Simulation summary

Formula; Symmetry; System; Functional; Remark; Step formation energy E_step per unit cell along the step [meV]; E_step per unit length [meV/Å]
WSi2; -; step along [001] on the (110) surface, C11b structure, no reconstruction, single-height steps on vicinal (320) with 11.3 Å wide terraces; LDA on rescaled PBEsol geometries; the same calculation in r2SCAN+rVV10 missed its lab check; 1141; 146.4
Ir; Fm-3m; step along [1-12] on the (110) surface, non-reconstructed (11 9 -1) vicinal slab, 1 ML step height, 11.1 Å terrace width; LDA on rescaled PBEsol geometries; "the same calculation in r2SCAN+rVV10 missed its lab check; not converged with the slab's thickness or the k-mesh"; 255; 54.4
Ti; P63/mmc; open step along [1-100] on the (0001) surface, unreconstructed, one layer high, from the vicinal (1 1 -2 11) surface with terraces 8.0 Å wide, mean of two alternating steps; PBEsol; the same calculation in r2SCAN+rVV10 missed its lab check; 490; 97.6
Co; P63/mmc; step along [0001] on the (10-10) surface, monolayer-high step on the unreconstructed (2-1-10) vicinal surface, 3.7 Å wide terraces with closely spaced top two planes, PBEsol minimum-energy edge termination with 7-fold coordinated Co as its least coordinated atom; RPBE on rescaled PBEsol geometries; the same calculation in r2SCAN+rVV10 missed its lab check; 494; 121.4